compound; system; method; remark; initial-state Ga 1s binding energy relative to the average for gallium in the defect-free film [eV]; initial-state Ga 1s core-level binding energy shift relative to the same atom in the defect-free structure [eV]
amorphous-phase Ga2O3; "Ga atom (neighbours O at 1.82, 1.88 and 1.89 Å; H at 1.54 Å; nearest metal Ga at 2.89 Å; 1.54 Å from the defect) at interstitial H (charge -1; as H on metal; nearest metals Ga at 1.5 Å, Ga at 2.5 Å, Ga at 2.8 Å, Ga at 3.0 Å and Ga at 3.2 Å)"; DFT (r2SCAN); "not checked against measurements; a learned potential made the glass; usually not the lowest form at this charge; includes a lasting rearrangement of the glass; without the cell's charged background, about 0.2 eV higher per unit of positive charge; with the core hole its sign may differ"; -0.28; -0.43
In-Ga-Zn oxide (amorphous, 2:3:1 metal atomic ratio); "Ga atom (bonded to 5 O; 3.62 Å from the defect) at an O vacancy (charge +2; the missing O was bonded to 2 In, 1 Ga and 1 Zn; nearest metals In at 2.0 Å, Zn at 2.0 Å, In at 2.4 Å, Ga at 2.6 Å and Ga at 3.6 Å)"; DFT (r2SCAN); "not checked against measurements; a learned potential made the glass; without the cell's charged background, about 0.2 eV higher per unit of positive charge; with the core hole its sign may differ"; 0.10; -0.06
amorphous ternary oxide containing indium and gallium in a mole ratio of 1 to 5; "Ga atom (neighbours O at 1.86, 1.88 and 1.92 Å; H at 1.54 Å; nearest metal Ga at 3.16 Å; 1.54 Å from the defect) at an O vacancy holding one H (charge -1; as H on metal; the missing O was bonded to 1 In and 2 Ga; nearest metals Ga at 1.7 Å, In at 1.9 Å, Ga at 2.1 Å, Ga at 3.1 Å and Ga at 3.6 Å)"; DFT (r2SCAN); "not checked against measurements; a learned potential made the glass; metals trap two of the electrons, and in HSE06 such forms are almost never as stable as charge +1; without the cell's charged background, about 0.2 eV higher per unit of positive charge; with the core hole its sign may differ"; -0.12; -0.63
In-Ga-Zn oxide (amorphous, 1:4:1 metal atomic ratio); "Ga atom (with a share of the trapped electrons; neighbours O at 1.95, 2.01, 2.03 and 2.07 Å; nearest metal Ga at 2.54 Å; 1.68 Å from the defect) at an O vacancy (charge 0; the missing O was bonded to 2 Ga; nearest metals Ga at 1.7 Å, Ga at 1.7 Å, Zn at 2.7 Å, Ga at 2.9 Å and Zn at 3.1 Å)"; DFT (r2SCAN); "not checked against measurements; a learned potential made the glass; with the core hole its sign may differ"; 0.24; 0.28
amorphous In-Ga-Zn oxide (In:Ga:Zn = 2:1:1); "Ga atom (with a share of the trapped electrons; neighbours O at 1.84, 1.96 and 2.04 Å; nearest metal In at 2.66 Å; 1.62 Å from the defect) at an O vacancy with one H 3.4 Å away (charge -1; as H on metal; the missing O was bonded to 3 In and 1 Zn; the metals nearest to the vacant site are Ga at 1.6 Å, In at 1.7 Å, In at 2.4 Å, Zn at 3.0 Å and In at 3.6 Å)"; DFT (r2SCAN); "not checked against measurements; a learned potential made the glass; metals trap two of the electrons, and in HSE06 such forms are almost never as stable as charge +1; without the cell's charged background, about 0.2 eV higher per unit of positive charge; with the core hole its sign may differ"; 0.26; 0.21
amorphous Ga-Zn oxide (Ga:Zn = 2:1); "Ga atom (bonded to 4 O; 3.80 Å from the defect) at interstitial H (charge -1; as H on metal; nearest metals Zn at 1.6 Å, Ga at 1.9 Å, Ga at 2.9 Å, Ga at 2.9 Å and Ga at 3.0 Å)"; DFT (r2SCAN); "not checked against measurements; a learned potential made the glass; usually not the lowest form at this charge; without the cell's charged background, about 0.2 eV higher per unit of positive charge; with the core hole its sign may differ"; -0.16; -0.29
In-Ga-Zn oxide (amorphous, 2:1:3 metal atomic ratio); "Ga atom (bonded to 4 O; 3.05 Å from the defect) at interstitial H (charge +1; as a hydroxyl; nearest metals In at 2.7 Å, In at 2.8 Å, Zn at 2.8 Å, Zn at 2.8 Å and Ga at 3.1 Å)"; DFT (r2SCAN); "not checked against measurements; a learned potential made the glass; includes a lasting rearrangement of the glass; without the cell's charged background, about 0.2 eV higher per unit of positive charge; with the core hole its sign may differ"; 0.24; 0.10
amorphous In-Ga-Zn oxide (In:Ga:Zn = 1:3:2); "Ga atom (bonded to 4 O; 3.63 Å from the defect) at an O vacancy holding two H (charge 0; as two H on metals; the missing O was bonded to 1 Ga and 3 Zn; nearest metals Zn at 1.7 Å, Zn at 2.0 Å, Ga at 2.3 Å, Zn at 2.9 Å and Ga at 3.2 Å)"; DFT (r2SCAN); "not checked against measurements; a learned potential made the glass; with the core hole its sign may differ"; 0.09; 0.12
amorphous In-Ga oxide (In:Ga = 1:2); "Ga atom (bonded to 5 O; 3.39 Å from the defect) at an O vacancy holding one H (charge -1; as H on metal; the missing O was bonded to 1 In and 3 Ga; nearest metals Ga at 1.4 Å, Ga at 2.0 Å, Ga at 2.3 Å, In at 3.1 Å and Ga at 3.3 Å)"; DFT (r2SCAN); "not checked against measurements; a learned potential made the glass; metals trap two of the electrons, and in HSE06 such forms are almost never as stable as charge +1; without the cell's charged background, about 0.2 eV higher per unit of positive charge; with the core hole its sign may differ"; -0.57; -0.37
amorphous ternary oxide containing indium and gallium in a mole ratio of 2 to 1; "Ga atom (bonded to 5 O; to 4 O without the defect; 3.05 Å from the defect) at an O vacancy (charge 0; the missing O was bonded to 2 In and 1 Ga; nearest metals Ga at 1.7 Å, In at 1.9 Å, In at 2.4 Å, In at 3.0 Å and Ga at 3.1 Å)"; DFT (r2SCAN); "not checked against measurements; a learned potential made the glass; with the core hole its sign may differ"; 0.24; -0.16
amorphous Ga-Zn oxide (Ga:Zn = 5:1); "Ga atom (bonded to 4 O; 2.35 Å from the defect) at an O vacancy holding two H (charge +2; as one H on metal and a hydroxyl; the missing O was bonded to 3 Ga; nearest metals Ga at 1.8 Å, Ga at 1.8 Å, Ga at 2.5 Å, Ga at 3.3 Å and Ga at 3.4 Å)"; DFT (r2SCAN); "not checked against measurements; a learned potential made the glass; without the cell's charged background, about 0.2 eV higher per unit of positive charge; with the core hole its sign may differ"; -0.23; 0.57
amorphous ternary oxide containing indium and gallium in a mole ratio of 1 to 1; "Ga atom (bonded to 4 O and 1 H; to 4 O without the defect; 1.62 Å from the defect) at an O vacancy holding two H (charge 0; as two H on metals; the missing O was bonded to 3 Ga; nearest metals Ga at 1.6 Å, Ga at 2.1 Å, Ga at 2.4 Å, In at 3.3 Å and Ga at 3.4 Å)"; DFT (r2SCAN); "not checked against measurements; a learned potential made the glass; includes a lasting rearrangement of the glass; with the core hole its sign may differ"; 0.17; 0.26
In-Ga-Zn oxide (amorphous, 1:3:6 metal atomic ratio); "Ga atom (neighbours O at 1.79, 1.83, 1.89 and 1.93 Å; nearest metal Zn at 3.16 Å; 2.5 Å from the defect) at interstitial H (charge +1; as a hydroxyl; nearest metals Ga at 2.5 Å, Zn at 2.6 Å, In at 3.0 Å, Zn at 3.0 Å and Zn at 3.1 Å)"; DFT (r2SCAN); "not checked against measurements; a learned potential made the glass; without the cell's charged background, about 0.2 eV higher per unit of positive charge; with the core hole its sign may differ"; 0.37; 0.48
amorphous ternary oxide containing gallium and zinc in a mole ratio of 1 to 2; "Ga atom (bonded to 5 O; to 4 O without the defect; 3.58 Å from the defect) at an O vacancy (charge +2; the missing O was bonded to 1 Ga and 2 Zn; nearest metals Zn at 1.7 Å, Ga at 2.6 Å, Zn at 3.1 Å, Zn at 3.2 Å and Ga at 3.3 Å)"; DFT (r2SCAN); "not checked against measurements; a learned potential made the glass; without the cell's charged background, about 0.2 eV higher per unit of positive charge; with the core hole its sign may differ"; 0.07; -0.10